At the PBE+D3(BJ) level, AgLi₅AlSn in No. 160 shows an E_form of -0.27 eV atom⁻¹.

According to MACE-MPA-0 (machine-learned potential), TaWCrC in No. 187 has a Hill shear modulus of 81.01 GPa, a Hill-averaged Young's modulus of 215.5 GPa, a maximum zone-centre phonon frequency ω_max of the modelled cell of 546.6 1/cm, a configurational energy relative to the ordered P3̄m1 structure containing 0% unlike pairs of 3.642 meV per atom, a polycrystalline Poisson's ratio ν (Hill average) of 0.330 and an aggregate compressional wave velocity V_P of 4.899 km/s.

According to GGA-PBEsol, Ba₃Sn₂ in No. 96 (+1% uniaxial strain along [001]) has an energy difference ΔE with respect to the unstrained lattice of 0.494 meV per atom and a tension-positive uniaxial stress of 0.448 GPa.

According to HSE, PtSn3S7Se in P3m1 has a theoretical energy band gap of 1.37 eV.

According to MS2, TiWCN in No. 160 (at 12 GPa) has a DOS within ~0.2 eV of E_F of 0.311 states/eV per atom and an avg. Fermi velocity v_F of 6.777 10⁵ m/s.

At the PET-OMat-S (machine-learned potential) level, BiInO₃ in No. 155 (+0.75% shear strain between [1-100] and [11-20]) shows an energy difference ΔE with respect to the unstrained lattice of 0.128 meV per atom and a shearing stress (τ) of 0.364 GPa.

At the PET-MAD-S 1.6 (machine-learned potential) level, LiInSe2 in P3m1 shows a lowest optical phonon frequency at Γ (imaginary shown as negative) of 44.13 1/cm.

According to PET-OMat-S (machine-learned potential), AuCuSn₂ in No. 187 has a mean atomic volume of 21.6 Å³/atom.

According to GGA-PBE, Fe6ZnSi in P2/m (+1.6% uniaxial strain along [100], other dimensions held) has a DOS within ~0.2 eV of E_F of 0.631 states/eV per atom, a spin polarization ratio near the Fermi energy of -7.26 %, a highest spin magnetic moment among all atomic sites of 2.509 μ_B, an energy difference ΔE with respect to the unstrained lattice of 2.620 meV per atom and a tension-positive uniaxial stress of 4.580 GPa.

At the GGA-PBEsol level, NiCu₇ in No. 12 shows a DOS within ~0.2 eV of E_F of 0.384 states/eV per atom.

At the PET-OMAD-S (machine-learned potential) level, a sheet of ZrTe2 (-0.75% biaxial strain in its plane) shows a lowest optical phonon frequency at Γ (imaginary shown as negative) of 99.34 1/cm.

At the GGA-PBE level, Pr2Ni3Ge5 in Ibam shows a cell parameter a of 9.844 Å, a cell length b of 11.89 Å and a length of lattice vector c of 6.000 Å.